First-principles data

Task: estimate the DFT-r2SCAN result for SnZn4S3Se2 (space group No. 44).
Answer: harmonic mean of the directional hole effective masses 1.068 m_e